Calculated properties

formula	case	method	remark	result
dissociative attachment of an electron to an isolated Bi(SiH3) molecule yielding SiH3⁻ and atomic Bi	-	PBE0-D3(BJ)//ωB97X-D3(BJ)	not checked against measurements	minimum energy thermochemically required for the reaction at 0 K 0.73 eV
amorphous Si3N4 with 4.3 NH2 and 4.3 NH per 100 Å² of surface	reaction N-H* + MoO2(acac)2 → N-MoO2(acac)* + Hacac (MoO2(acac)2 = bis(acetylacetonato)dioxomolybdenum) at a full inhibitor layer of acetic acid (bound by AcOH + NH2* → C2H3O2* + NH3; 4.3 per nm²), less one molecule per cell,, cell footprint 1.16 nm², gas pressure set to 10 Pa	transition-state theory on rev-vdW-DF2//r2SCAN+rVV10	not checked against measurements; crowded by its periodic images; its edge-sharing tetrahedra may be unusually reactive; one patch of a glass that a learned potential made; the slab has a lower form; with estimated vibrations	kB T² d ln k/dT for the reaction from the adsorbed state at 250 °C 1.43 eV; log k (base 10, k in s⁻¹) for the surface reaction from the adsorbed state at 250 °C -3.1